Simulation summary

PBEsol run on KNaBi₂Hf₄O₁₂ (Pmm2), -0.5% (100) biaxial strain finished: electron effective mass = 0.51 electron masses
r2SCAN run on CoAgAl₂ (P4/mmm), +2% uniaxial deformation along [001] finished: density of states within about 0.2 eV of the Fermi level = 0.231 states/eV per atom, mean Fermi velocity = 8.502 10⁵ m/s, spin polarisation near the Fermi level = 21.92 %, largest spin moment on one atom = 0.738 μB
TPSS run on BC₂N (P222₁) finished: computed band gap = 2.17 eV; vs measured: BC2N (phase not stated): band gap 2.0 eV
SevenNet-l3i5 (machine-learned potential) run on Co₂GeSi (P4/mmm) (remark: doubtful: it relaxed to a cell whose proportions differ from the given one's by over 8%) finished: volume = 11.5 Å³ per atom
CHGNet 0.3.0+D3(BJ) (machine-learned potential) run on Ce₂ZrO₆ (P3̄m1), +0.8% (0001) biaxial strain finished: energy relative to the unstrained cell = 1.364 meV/atom, mean in-plane stress, positive in tension = 1.996 GPa
LDA run on Sc₂GaN₃ (C2/m) finished: hole mass (harmonic mean over directions) = 0.418 m_e
revTPSS run on BaSrNI (R3m) finished: electron effective mass = 0.55 electron masses
PBEsol run on Ga₂AlAs₃ (P3m1), -1.5% (0001) biaxial strain finished: computed band gap = 0.81 eV